First-principles data

r²SCAN+rVV10 gives KCaInCl₄ (potassium calcium indium chloride) (I4mm, No. 107) a hole mass (in the ab plane) of 1.4 m_e and a hole mass (along c) of 15 m_e. DFT (r2SCAN) gives ordered Ba₁.₅Ca₀.₅Sn (Ibam, No. 72) a hole mass (along a) of 0.33 m_e, a hole mass (along c) of 0.44 m_e and a hole mass (along b) of 1.2 m_e. r²SCAN+rVV10 predicts that NaAuBr₄·2H₂O (Pnma, No. 62) has a hole mass (along b) of 1.4 m_e. r²SCAN+U gives MgNi2IrO6 (R3) a hole mass (in the ab plane) of 4.4 m_e and a hole mass (along c) of 1.2 m_e. DFT (r2SCAN) predicts that K3CrPu2S6 (C2/m) has a hole mass (at 3° from a) of 1.1 m_e, a hole mass (along b) of 6.6 m_e and a hole mass (at 3° from the normal to the ab plane) of 19 m_e. r²SCAN+rVV10 predicts that C₂₂H₄₂Si₂ (P1̄, No. 2) has a hole mass (at 4° from b) of 1.0 m_e and a hole mass (at 6° from a) of 7.9 m_e. DFT (r2SCAN) predicts that Ba₃ZnSi₂ (barium zinc silicide) (P2₁/c, No. 14) has a hole mass (along b) of 1.1 m_e, a hole mass (at 14° from the normal to the bc plane) of 1.5 m_e and a hole mass (at 14° from c) of 3.3 m_e. DFT (r2SCAN) predicts that Cs₃AcAs₂O₆ (P3̄m1, No. 164) has a hole mass (in the ab plane) of 1.9 m_e and a hole mass (along c) of 1.3 m_e.